First-principles data

formula; space group; system; theory; remark; isotropic part of the ²⁵Mg hyperfine tensor [MHz]; b(²⁵Mg) = (A∥ − a)/2 [MHz]
MgO; Fm-3m; Na on Mg's site next to Na on Mg's site, charge 0, spin 1, about D2h symmetry, nucleus: Mg with 6 O at 2.03 to 2.12 Å, 2.05 Å from the atom with the most spin, mean of 4 alike; PBEsol on HSE06 geometries; "HSE06, which gave the structure, may spread the hole too far; not a gapped ground state in this method; the isotropic part lacks core polarization"; 1.26; -0.12